Computed values

When the band of the torsion of OH bonded to Si (the higher in wavenumber of 2 such; one mode per cell) at the reacting site after the step O-H* + SiPh(OMe)3 → O-SiPh(OMe)2* + MeOH on α-cristobalite SiO2(101) with 4.9 single silanols per nm² (1.6 nm² cell) is calculated with GGA-PBEsol (remark: not checked against measurements; the product may have lower forms), the out-of-plane IR intensity per cell is 2.1 km/mol.
We ran r2SCAN+rVV10 on the antipolar Pbca phase of ZrO2 with Co substituted on 9.38% of the cation sites and 4.69% of the O sites vacant for charge compensation (fully relaxed, single Zr29Co3O61 SQS) (remark: not checked against measurements) and found that its calculated band gap (counting any defect levels) is 1.44 eV.
We ran optB88-vdW//rev-vdW-DF2 on the reaction AlI3* → AlI2* + I* on Al/Ir-terminated IrAl(110) (remark: this method puts whole depositions too far uphill) and found that its ΔEr (each adsorbed species calculated separately) is 0.04 eV.
We ran harmonic transition-state theory on RPBE//rev-vdW-DF2 on the surface reaction SiH4* → SiH3* + H* on the Si-terminated PtSi(011) surface (axes b < a < c) (remark: the reactant is unbound in this method, so this means little) and found that its log10(kf/s⁻¹) at 200 °C is 6.3, its log10(kf/s⁻¹) at 300 °C is 7.2 and its log10(kf/s⁻¹) at 400 °C is 7.8.
When Ti substituting for Al at the Σ5 (310)[001] symmetric tilt grain boundary in θ-CuAl2 (substituting for Al 1.6 Å from the boundary plane, one solute atom per 0.91 nm²) is calculated with r²SCAN (remark: not checked against measurements), the segregation energy E_seg (zero: solute substituting in bulk CuAl2, negative: bound) is 0.07 eV.
When the ligand transfer F* + Ga(CH3)3 → CH3* + GaF(CH3)2, which hands CH3 to a top Ga atom (originally bonded to 3 F and 2 O) on fluorinated beta-Ga2O3(010), 11.6 F/nm² (lateral cell area of 1.37 nm²) is calculated with RPBE//r2SCAN+rVV10 (remark: not checked against measurements; the surface is metastable, as it has a lower form), the reaction energy before product desorption, relative to the separated reactants is -1.39 eV and the ΔEr between separated reactants and separated products, surface in its lowest-lying structure found is -0.78 eV.
When the elementary step Ti(CH3)Cl2* → Ti(CH3)Cl* + Cl* on the Al-terminated (110) surface of γ-TiAl is calculated with rev-vdW-DF2 (remark: this method missed its lab check; no saddle was found on the path), the barrier along the proposed path, relative to the adsorbed reactant is 0.39 eV.
We ran LAK on ScAlGe in Cmcm (r2SCAN structure, axes a < c < b) and found that its Sharvin conductance per unit area through the (001) plane is 0.337 ×10¹⁵ S/m², its Sharvin conductance per unit area through the (100) plane is 0.474 ×10¹⁵ S/m², its Sharvin conductance per unit area through the (010) plane is 0.321 ×10¹⁵ S/m², its Sharvin conductance per unit area through the (110) plane is 0.458 ×10¹⁵ S/m², its Sharvin conductance per unit area through the (101) plane is 0.430 ×10¹⁵ S/m² and its Sharvin conductance per unit area through the (011) plane is 0.341 ×10¹⁵ S/m².